DFT-r2SCAN predicts that the (0001) CrN₃Re₄ surface (space group P6̄m2) (spin polarisation off) has a work function of 5.82 eV.